Simulation summary

Crystal, Space group, System, Method, Result, lab value
trigonal WRh2O6, P-31m, temperature: 300, HSE06, "largest principal value of the lattice thermal conductivity tensor at 300 K (HSE06, phonon BTE) 34.91 W/m-K; orientation-averaged phonon thermal conductivity at 300 K excluding phonon-isotope scattering (BTE with the HSE06 hybrid functional) 33.03 W/m-K; HSE06-BTE ratio of four-phonon to total scattering for heat-conducting modes at T = 300 K 2.0 %; phonon mean free path at which the normalized cumulative κ_L reaches 0.5 (BTE with HSE06, T = 300 K) 84.7 nm; 300 K lattice thermal conductivity (LTC) along a from the Peierls–Boltzmann equation using HSE06 34.91 W/m-K; HSE06-BTE κ_l ∥ b at 300 K 34.91 W/m-K", -
andalusite (Al2SiO5), -, temperature: 300, HSE06, "largest principal value of the lattice thermal conductivity tensor at 300 K (HSE06, phonon BTE) 12.90 W/m-K; orientation-averaged phonon thermal conductivity at 300 K excluding phonon-isotope scattering (BTE with the HSE06 hybrid functional) 10.08 W/m-K; HSE06-BTE ratio of four-phonon to total scattering for heat-conducting modes at T = 300 K 6.9 %; phonon mean free path at which the normalized cumulative κ_L reaches 0.5 (BTE with HSE06, T = 300 K) 51.9 nm; 300 K lattice thermal conductivity (LTC) along a from the Peierls–Boltzmann equation using HSE06 6.69 W/m-K; HSE06-BTE κ_l ∥ b at 300 K 10.49 W/m-K", "thermal conductivity 7.57 W/(m K) (andalusite, polycrystal, 298 K)"
tetragonal SnNi2Sc2Te, P-4m2, temperature: 300, HSE06, "largest principal value of the lattice thermal conductivity tensor at 300 K (HSE06, phonon BTE) 10.93 W/m-K; orientation-averaged phonon thermal conductivity at 300 K excluding phonon-isotope scattering (BTE with the HSE06 hybrid functional) 11.41 W/m-K; HSE06-BTE ratio of four-phonon to total scattering for heat-conducting modes at T = 300 K 4.1 %; phonon mean free path at which the normalized cumulative κ_L reaches 0.5 (BTE with HSE06, T = 300 K) 41.0 nm; 300 K lattice thermal conductivity (LTC) along a from the Peierls–Boltzmann equation using HSE06 10.93 W/m-K; HSE06-BTE κ_l ∥ b at 300 K 10.93 W/m-K", -
triclinic ZrBa4N4, P-1, temperature: 300, HSE06, "largest principal value of the lattice thermal conductivity tensor at 300 K (HSE06, phonon BTE) 1.28 W/m-K; orientation-averaged phonon thermal conductivity at 300 K excluding phonon-isotope scattering (BTE with the HSE06 hybrid functional) 1.07 W/m-K; HSE06-BTE ratio of four-phonon to total scattering for heat-conducting modes at T = 300 K 21.5 %; phonon mean free path at which the normalized cumulative κ_L reaches 0.5 (BTE with HSE06, T = 300 K) 8.3 nm; 300 K lattice thermal conductivity (LTC) along a from the Peierls–Boltzmann equation using HSE06 1.13 W/m-K; HSE06-BTE κ_l ∥ b at 300 K 0.95 W/m-K", -
zeta-V2O5, C2/m, temperature: 300, HSE06, "largest principal value of the lattice thermal conductivity tensor at 300 K (HSE06, phonon BTE) 6.40 W/m-K; orientation-averaged phonon thermal conductivity at 300 K excluding phonon-isotope scattering (BTE with the HSE06 hybrid functional) 4.04 W/m-K; HSE06-BTE ratio of four-phonon to total scattering for heat-conducting modes at T = 300 K 15.1 %; phonon mean free path at which the normalized cumulative κ_L reaches 0.5 (BTE with HSE06, T = 300 K) 25.0 nm; 300 K lattice thermal conductivity (LTC) along a from the Peierls–Boltzmann equation using HSE06 2.53 W/m-K; HSE06-BTE κ_l ∥ b at 300 K 6.40 W/m-K", V2O5 (Pmmn): thermal conductivity 4.4 W/(m K) (298 K)
CsTa3O8, Cmcm, temperature: 300, HSE06, "largest principal value of the lattice thermal conductivity tensor at 300 K (HSE06, phonon BTE) 5.14 W/m-K; orientation-averaged phonon thermal conductivity at 300 K excluding phonon-isotope scattering (BTE with the HSE06 hybrid functional) 2.80 W/m-K; HSE06-BTE ratio of four-phonon to total scattering for heat-conducting modes at T = 300 K 7.4 %; phonon mean free path at which the normalized cumulative κ_L reaches 0.5 (BTE with HSE06, T = 300 K) 12.1 nm; 300 K lattice thermal conductivity (LTC) along a from the Peierls–Boltzmann equation using HSE06 5.14 W/m-K; HSE06-BTE κ_l ∥ b at 300 K 0.97 W/m-K", -
Zn4H2SCl4, I41/amd, -, HSE06, "largest principal value of the lattice thermal conductivity tensor at 300 K (HSE06, phonon BTE) 1.38 W/m-K", -
orthorhombic PtPdS2, Pmmm, temperature: 300, HSE06, "largest principal value of the lattice thermal conductivity tensor at 300 K (HSE06, phonon BTE) 88.75 W/m-K; orientation-averaged phonon thermal conductivity at 300 K excluding phonon-isotope scattering (BTE with the HSE06 hybrid functional) 73.45 W/m-K; HSE06-BTE ratio of four-phonon to total scattering for heat-conducting modes at T = 300 K 7.0 %; phonon mean free path at which the normalized cumulative κ_L reaches 0.5 (BTE with HSE06, T = 300 K) 179.9 nm; 300 K lattice thermal conductivity (LTC) along a from the Peierls–Boltzmann equation using HSE06 88.75 W/m-K; HSE06-BTE κ_l ∥ b at 300 K 55.35 W/m-K", -
rhombohedral La2O3, R-3c, temperature: 300, HSE06, "largest principal value of the lattice thermal conductivity tensor at 300 K (HSE06, phonon BTE) 5.96 W/m-K; orientation-averaged phonon thermal conductivity at 300 K excluding phonon-isotope scattering (BTE with the HSE06 hybrid functional) 5.57 W/m-K; HSE06-BTE ratio of four-phonon to total scattering for heat-conducting modes at T = 300 K 4.5 %; phonon mean free path at which the normalized cumulative κ_L reaches 0.5 (BTE with HSE06, T = 300 K) 52.3 nm; 300 K lattice thermal conductivity (LTC) along a from the Peierls–Boltzmann equation using HSE06 5.96 W/m-K; HSE06-BTE κ_l ∥ b at 300 K 5.96 W/m-K", -
tetragonal MgThAsN, P4/nmm, temperature: 300, HSE06, "largest principal value of the lattice thermal conductivity tensor at 300 K (HSE06, phonon BTE) 15.18 W/m-K; orientation-averaged phonon thermal conductivity at 300 K excluding phonon-isotope scattering (BTE with the HSE06 hybrid functional) 11.21 W/m-K; HSE06-BTE ratio of four-phonon to total scattering for heat-conducting modes at T = 300 K 6.2 %; phonon mean free path at which the normalized cumulative κ_L reaches 0.5 (BTE with HSE06, T = 300 K) 26.7 nm; 300 K lattice thermal conductivity (LTC) along a from the Peierls–Boltzmann equation using HSE06 15.18 W/m-K; HSE06-BTE κ_l ∥ b at 300 K 15.18 W/m-K", -
rhombohedral ReSnO3, R-3, temperature: 300, HSE06+D3, "largest principal value of the lattice thermal conductivity tensor at 300 K (HSE06, phonon BTE) 18.21 W/m-K; orientation-averaged phonon thermal conductivity at 300 K excluding phonon-isotope scattering (BTE with the HSE06 hybrid functional) 13.82 W/m-K; HSE06-BTE ratio of four-phonon to total scattering for heat-conducting modes at T = 300 K 2.0 %; phonon mean free path at which the normalized cumulative κ_L reaches 0.5 (BTE with HSE06, T = 300 K) 90.5 nm; 300 K lattice thermal conductivity (LTC) along a from the Peierls–Boltzmann equation using HSE06 18.21 W/m-K; HSE06-BTE κ_l ∥ b at 300 K 18.21 W/m-K", -
Cs3KHf2O6, P21/m, -, HSE06, "largest principal value of the lattice thermal conductivity tensor at 300 K (HSE06, phonon BTE) 1.44 W/m-K", -
ZnIr2Se4, Fd-3m, temperature: 300, HSE06, "largest principal value of the lattice thermal conductivity tensor at 300 K (HSE06, phonon BTE) 19.83 W/m-K; orientation-averaged phonon thermal conductivity at 300 K excluding phonon-isotope scattering (BTE with the HSE06 hybrid functional) 20.43 W/m-K; HSE06-BTE ratio of four-phonon to total scattering for heat-conducting modes at T = 300 K 4.2 %; phonon mean free path at which the normalized cumulative κ_L reaches 0.5 (BTE with HSE06, T = 300 K) 205.1 nm; 300 K lattice thermal conductivity (LTC) along a from the Peierls–Boltzmann equation using HSE06 19.83 W/m-K; HSE06-BTE κ_l ∥ b at 300 K 19.83 W/m-K", -
hexagonal BaAs2O6, P6_3/mcm, temperature: 300, HSE06, "largest principal value of the lattice thermal conductivity tensor at 300 K (HSE06, phonon BTE) 16.70 W/m-K; orientation-averaged phonon thermal conductivity at 300 K excluding phonon-isotope scattering (BTE with the HSE06 hybrid functional) 13.29 W/m-K; HSE06-BTE ratio of four-phonon to total scattering for heat-conducting modes at T = 300 K 3.5 %; phonon mean free path at which the normalized cumulative κ_L reaches 0.5 (BTE with HSE06, T = 300 K) 30.0 nm; 300 K lattice thermal conductivity (LTC) along a from the Peierls–Boltzmann equation using HSE06 16.70 W/m-K; HSE06-BTE κ_l ∥ b at 300 K 16.70 W/m-K", -
CuBe2BS4, I-4, temperature: 300, HSE06, "largest principal value of the lattice thermal conductivity tensor at 300 K (HSE06, phonon BTE) 23.80 W/m-K; orientation-averaged phonon thermal conductivity at 300 K excluding phonon-isotope scattering (BTE with the HSE06 hybrid functional) 23.35 W/m-K; HSE06-BTE ratio of four-phonon to total scattering for heat-conducting modes at T = 300 K 6.3 %; phonon mean free path at which the normalized cumulative κ_L reaches 0.5 (BTE with HSE06, T = 300 K) 481.2 nm; 300 K lattice thermal conductivity (LTC) along a from the Peierls–Boltzmann equation using HSE06 23.80 W/m-K; HSE06-BTE κ_l ∥ b at 300 K 23.80 W/m-K", -
orthorhombic HgBa2S3, Pnma, temperature: 300, HSE06, "largest principal value of the lattice thermal conductivity tensor at 300 K (HSE06, phonon BTE) 1.43 W/m-K; orientation-averaged phonon thermal conductivity at 300 K excluding phonon-isotope scattering (BTE with the HSE06 hybrid functional) 1.03 W/m-K; HSE06-BTE ratio of four-phonon to total scattering for heat-conducting modes at T = 300 K 8.6 %; phonon mean free path at which the normalized cumulative κ_L reaches 0.5 (BTE with HSE06, T = 300 K) 17.9 nm; 300 K lattice thermal conductivity (LTC) along a from the Peierls–Boltzmann equation using HSE06 0.88 W/m-K; HSE06-BTE κ_l ∥ b at 300 K 1.43 W/m-K", -
hexagonal WO2, P6_3/mmc, temperature: 300, HSE06+D3, "largest principal value of the lattice thermal conductivity tensor at 300 K (HSE06, phonon BTE) 309.44 W/m-K; orientation-averaged phonon thermal conductivity at 300 K excluding phonon-isotope scattering (BTE with the HSE06 hybrid functional) 225.45 W/m-K; HSE06-BTE ratio of four-phonon to total scattering for heat-conducting modes at T = 300 K 1.6 %; phonon mean free path at which the normalized cumulative κ_L reaches 0.5 (BTE with HSE06, T = 300 K) 246.9 nm; 300 K lattice thermal conductivity (LTC) along a from the Peierls–Boltzmann equation using HSE06 309.44 W/m-K; HSE06-BTE κ_l ∥ b at 300 K 309.44 W/m-K", -
Li4Al3Te6I, R3, temperature: 300, HSE06, "largest principal value of the lattice thermal conductivity tensor at 300 K (HSE06, phonon BTE) 4.41 W/m-K; orientation-averaged phonon thermal conductivity at 300 K excluding phonon-isotope scattering (BTE with the HSE06 hybrid functional) 4.18 W/m-K; HSE06 four-phonon scattering fraction for heat-carrying modes at 300 K 16 %; phonon mean free path at which the normalized cumulative κ_L reaches 0.5 (BTE with HSE06, T = 300 K) 160.7 nm; 300 K lattice thermal conductivity (LTC) along a from the Peierls–Boltzmann equation using HSE06 3.95 W/m-K; HSE06-BTE κ_l ∥ b at 300 K 3.95 W/m-K", -
tetragonal TiPbO3, P4mm, temperature: 300, HSE06, "largest principal value of the lattice thermal conductivity tensor at 300 K (HSE06, phonon BTE) 6.68 W/m-K; orientation-averaged phonon thermal conductivity at 300 K excluding phonon-isotope scattering (BTE with the HSE06 hybrid functional) 5.59 W/m-K; HSE06-BTE ratio of four-phonon to total scattering for heat-conducting modes at T = 300 K 14.0 %; phonon mean free path at which the normalized cumulative κ_L reaches 0.5 (BTE with HSE06, T = 300 K) 26.6 nm; 300 K lattice thermal conductivity (LTC) along a from the Peierls–Boltzmann equation using HSE06 6.68 W/m-K; HSE06-BTE κ_l ∥ b at 300 K 6.68 W/m-K", thermal conductivity 2 W/(m K) (single crystal)
AlSiS, R-3m, temperature: 300, HSE06+D3, "largest principal value of the lattice thermal conductivity tensor at 300 K (HSE06, phonon BTE) 39.79 W/m-K; orientation-averaged phonon thermal conductivity at 300 K excluding phonon-isotope scattering (BTE with the HSE06 hybrid functional) 28.47 W/m-K; HSE06-BTE ratio of four-phonon to total scattering for heat-conducting modes at T = 300 K 7.0 %; phonon mean free path at which the normalized cumulative κ_L reaches 0.5 (BTE with HSE06, T = 300 K) 74.6 nm; 300 K lattice thermal conductivity (LTC) along a from the Peierls–Boltzmann equation using HSE06 39.79 W/m-K; HSE06-BTE κ_l ∥ b at 300 K 39.79 W/m-K", -
orthorhombic CuNaO2, Pnma, temperature: 300, HSE06, "largest principal value of the lattice thermal conductivity tensor at 300 K (HSE06, phonon BTE) 25.25 W/m-K; orientation-averaged phonon thermal conductivity at 300 K excluding phonon-isotope scattering (BTE with the HSE06 hybrid functional) 10.08 W/m-K; HSE06-BTE ratio of four-phonon to total scattering for heat-conducting modes at T = 300 K 17.9 %; phonon mean free path at which the normalized cumulative κ_L reaches 0.5 (BTE with HSE06, T = 300 K) 10.3 nm; 300 K lattice thermal conductivity (LTC) along a from the Peierls–Boltzmann equation using HSE06 1.90 W/m-K; HSE06-BTE κ_l ∥ b at 300 K 25.25 W/m-K", -
orthorhombic SnHfO4, Pmmm, -, HSE06, "largest principal value of the lattice thermal conductivity tensor at 300 K (HSE06, phonon BTE) 39.37 W/m-K", -
alpha-AlF3, -, temperature: 300, HSE06, "largest principal value of the lattice thermal conductivity tensor at 300 K (HSE06, phonon BTE) 19.62 W/m-K; orientation-averaged phonon thermal conductivity at 300 K excluding phonon-isotope scattering (BTE with the HSE06 hybrid functional) 17.74 W/m-K; HSE06-BTE ratio of four-phonon to total scattering for heat-conducting modes at T = 300 K 9.1 %; phonon mean free path at which the normalized cumulative κ_L reaches 0.5 (BTE with HSE06, T = 300 K) 9.1 nm; 300 K lattice thermal conductivity (LTC) along a from the Peierls–Boltzmann equation using HSE06 16.80 W/m-K; HSE06-BTE κ_l ∥ b at 300 K 16.80 W/m-K", "AlF3 (phase not stated): thermal conductivity 0.31 W/(m K) (cross-plane, 0.194-0.544 um film on sapphire)"
monoclinic BeNa2K2P2, C2/m, temperature: 300, HSE06, "largest principal value of the lattice thermal conductivity tensor at 300 K (HSE06, phonon BTE) 2.08 W/m-K; orientation-averaged phonon thermal conductivity at 300 K excluding phonon-isotope scattering (BTE with the HSE06 hybrid functional) 1.79 W/m-K; HSE06-BTE ratio of four-phonon to total scattering for heat-conducting modes at T = 300 K 11.0 %; phonon mean free path at which the normalized cumulative κ_L reaches 0.5 (BTE with HSE06, T = 300 K) 16.1 nm; 300 K lattice thermal conductivity (LTC) along a from the Peierls–Boltzmann equation using HSE06 1.49 W/m-K; HSE06-BTE κ_l ∥ b at 300 K 2.08 W/m-K", -